Relaxed structures from a DFT study of the aqueous cleavage of the Si-O bond of Si-OH at a corner of the cage Si4O6, whose other corners bear H (a cluster model of SiO2) by OH⁻; 3 further explicit waters

They can include metastable forms and fragments. Learned potentials proposed many of the starting structures.

The reactants' complex (11 H, 11 O and 4 Si atoms, charge -1, singlet), relaxed in B3LYP-D4 in a continuum of water:
26
pbc="F F F"
O 2.251 1.836 -0.089
Si 2.514 0.25 -0.503
O 3.334 -0.395 0.789
Si 2.612 -0.278 2.282
O 2.347 1.348 2.493
Si 1.444 2.128 1.335
O 0.042 1.274 1.224
Si 0.07 -0.376 0.918
O -1.321 -1.068 0.837
O 1.024 -0.461 -0.474
O 1.12 -0.946 2.095
O -2.108 1.478 -2.111
O -3.375 0.533 0.22
O -0.638 -0.85 -2.776
O -2.163 -2.548 -1.204
H 3.215 0.092 -1.769
H 3.405 -0.874 3.349
H 1.262 3.546 1.609
H -1.833 -2.048 -0.403
H -2.577 1.194 -1.295
H -2.625 -0.057 0.512
H -3.447 1.208 0.912
H 0.054 -0.706 -2.101
H -1.599 0.683 -2.384
H -1.218 -1.525 -2.348
H -1.793 -3.439 -1.119

The products' complex (11 H, 11 O and 4 Si atoms, charge -1, singlet), relaxed in B3LYP-D4 in a continuum of water:
26
pbc="F F F"
O 1.245 0.09 -3.202
Si -0.185 -0.737 -3.391
O -1.352 0.445 -3.412
Si -1.424 1.464 -2.1
O 0.096 2.13 -2.006
Si 1.378 1.084 -1.88
O 1.034 0.127 -0.578
Si -0.421 -0.729 -0.514
O 2.109 0.476 2.046
O -0.407 -1.549 -1.977
O -1.553 0.481 -0.787
O -2.021 -0.462 2.753
O -0.29 1.76 2.837
O -0.649 -1.593 0.758
O 1.205 -2.086 2.6
H -0.204 -1.583 -4.576
H -2.481 2.461 -2.207
H 2.666 1.757 -1.789
H 1.79 -2.788 2.278
H 1.904 -0.442 2.346
H 0.565 1.343 2.588
H -0.932 1.015 2.824
H 0.52 -1.963 1.881
H -1.563 -0.911 1.988
H 1.871 0.448 1.099
H -2.904 -0.239 2.422

An intermediate (11 H, 11 O and 4 Si atoms, charge -1, singlet), relaxed in B3LYP-D4 in a continuum of water:
26
pbc="F F F"
O 0.26 -2.141 -2.687
Si 1.138 -2.6 -1.356
O -0.005 -3.044 -0.229
Si -1.183 -1.935 0.163
O -1.892 -1.549 -1.285
Si -0.836 -0.912 -2.412
O -0.031 0.264 -1.649
Si 1 0.061 -0.108
O 1.89 0.118 1.38
O 1.849 -1.253 -0.766
O -0.387 -0.602 0.684
O 1.474 1.644 -0.35
O 1.024 2.181 2.944
O -1.552 1.66 1.95
O -1.857 2.35 -0.804
H 2.074 -3.679 -1.651
H -2.139 -2.458 1.133
H -1.528 -0.522 -3.639
H 1.811 -0.694 1.898
H 1.113 2.014 -1.168
H 1.432 2.989 2.597
H 1.402 1.448 2.39
H -1.297 0.777 1.615
H -0.713 1.99 2.346
H -1.256 1.666 -1.164
H -1.792 2.227 0.168

An intermediate (11 H, 11 O and 4 Si atoms, charge -1, singlet), relaxed in B3LYP-D4 in a continuum of water:
26
pbc="F F F"
O 1.389 -2.478 2.039
Si 2.208 -2.134 0.628
O 1.477 -3.105 -0.514
Si -0.156 -2.827 -0.719
O -0.819 -3.158 0.775
Si -0.25 -2.169 1.992
O -0.43 -0.643 1.492
Si 0.283 0.094 0.026
O -1.826 0.813 -0.216
O 1.877 -0.599 0.242
O -0.338 -1.244 -0.981
O 0.556 1.554 0.922
O -1.257 3.478 0.332
O -0.087 3.484 -2.21
O 0.589 1.002 -1.413
H 3.634 -2.434 0.751
H -0.718 -3.691 -1.757
H -0.888 -2.474 3.272
H -2.322 0.408 0.513
H 0.485 1.38 1.87
H -0.973 3.692 -0.584
H -1.848 1.783 -0.038
H -0.7 3.364 -2.951
H 0.166 2.56 -1.934
H -0.515 2.903 0.653
H 0.463 0.441 -2.19

An intermediate (11 H, 11 O and 4 Si atoms, charge -1, singlet), relaxed in B3LYP-D4 in a continuum of water:
26
pbc="F F F"
O 1.461 -2.223 2.044
Si 2.061 -2.007 0.502
O 1.306 -3.191 -0.4
Si -0.357 -3.072 -0.445
O -0.817 -3.196 1.154
Si -0.19 -2.017 2.154
O -0.541 -0.589 1.486
Si -0.193 -0.074 -0.194
O -1.733 0.729 -0.247
O 1.514 -0.584 -0.027
O -0.723 -1.576 -0.935
O 0.557 1.699 0.84
O -1.454 3.409 0.021
O -0.183 3.302 -2.464
O 0.224 0.772 -1.646
H 3.515 -2.159 0.469
H -0.947 -4.138 -1.254
H -0.659 -2.181 3.53
H -2.293 0.421 0.477
H 0.485 1.506 1.788
H -1.041 3.613 -0.847
H -1.747 2.469 -0.102
H -0.014 2.363 -2.174
H 0.694 3.712 -2.506
H -0.06 2.454 0.678
H 1.131 0.558 -1.902

An intermediate (11 H, 11 O and 4 Si atoms, charge -1, singlet), relaxed in B3LYP-D4 in a continuum of water:
26
pbc="F F F"
O -1.838 -0.576 -3.215
Si -0.261 -0.933 -2.843
O 0.565 0.485 -3.123
Si 0.051 1.869 -2.353
O -1.551 2.003 -2.764
Si -2.491 0.689 -2.341
O -2.16 0.38 -0.785
Si -0.545 0.087 -0.143
O -1.086 -0.12 1.368
O -0.205 -1.172 -1.223
O 0.094 1.533 -0.75
O 1.327 -0.228 0.482
O 0.359 -0.643 3.408
O 1.517 -2.44 1.979
O 1.919 1.248 2.635
H 0.264 -2.05 -3.62
H 0.831 3.042 -2.728
H -3.9 0.901 -2.657
H 1.612 0.422 1.186
H 1.444 -1.123 0.914
H -0.496 -0.332 2.188
H -0.123 -0.738 4.241
H 1.031 -1.856 2.659
H 0.886 -3.132 1.73
H 1.295 0.583 3.092
H 1.459 2.1 2.662
